Computed values

HSE06 run on tetragonal AgAuZr2 (100) [I4/mmm], 10.6 Å film finished: WF = 3.70 eV
HSE03 run on tetragonal Bi3InTe4 (100) [I4/mmm], 12.8 Å film finished: WF = 4.14 eV
PBEsol run on monoclinic Bi2In2Ba2P (010) [C2/m], 8.6 Å film finished: WF = 3.89 eV
PBEsol run on Sc5Sb4S [I4/mmm], (110) surface, 11.4 Å film finished: WF = 4.14 eV
HSE06 run on tetragonal In3PtY4 (110) [P4/mmm], 5.0 Å film finished: WF = 3.21 eV
r²SCAN run on ZrAgZn2 [Fm-3m], (110) surface, 4.5 Å film finished: WF = 4.09 eV
PBEsol run on Fe2NiTe2, sheet finished: WF = 4.18 eV
PBEsol run on tetragonal Bi4PdRh (101) [P4/mmm], 7.7 Å film finished: WF = 4.22 eV
LDA run on trigonal Sc2BaS3 (11-20) [P-3m1], 9.5 Å film finished: WF = 2.58 eV
r²SCAN run on tetragonal Sn5As4P (100) [I4/mmm], 6.0 Å film (remark: doubtful: the cell's symmetry or starting geometry may have kept it from a lower structure) finished: WF = 4.76 eV
HSEsol run on tetragonal Mg3CaSr2 (110) [P4/mmm], 8.6 Å film finished: WF = 2.96 eV
r²SCAN+D3(BJ) run on Cu2SnP2 [P-3m1], (10-11) surface, 5.9 Å film finished: WF = 4.77 eV
WC run on monoclinic Sn5Se5S (100) [C2/m], 12.2 Å film finished: WF = 5.08 eV
r²SCAN+D3(BJ)-ATM run on orthorhombic Ti3Se (010) [Cmcm], 9.4 Å film finished: WF = 3.89 eV
PBEsol run on tetragonal Al3AgFe2 (110) [P4/mmm], 8.1 Å film finished: WF = 4.72 eV
optB88-vdW run on rhombohedral ZnCuPt2 (11-20) [R-3m], 8.3 Å film finished: WF = 5.00 eV
HSE06 run on tetragonal TaCrC2 (110) [P4/mmm], 8.6 Å film (remark: doubtful) finished: WF = 4.28 eV
PBEsol run on orthorhombic Ti2As (001) [Pnma], 8.1 Å film finished: WF = 4.07 eV
PBEsol run on monoclinic Ru5Nb2Ti3 (110) [P2/m], 8.4 Å film finished: WF = 3.83 eV
r²SCAN run on hexagonal Hf4C2SiGe (11-20) [P-6m2], 4.9 Å film finished: WF = 3.31 eV
r²SCAN run on Ga3Ta5, film with its surfaces parallel to the (100) planes, about 10 Å thick, with Al for the outermost Ga finished: WF = 4.30 eV
r²SCAN run on cubic InRh2Mg (110) [Fm-3m], 4.4 Å film finished: WF = 4.30 eV
r²SCAN+rVV10 run on tetragonal Hf5Te4 (110) [I4/m], 22.5 Å film finished: WF = 3.54 eV
HSE03 run on tetragonal Au5Pd4 (100) [I4/mmm], 8.5 Å film finished: WF = 5.04 eV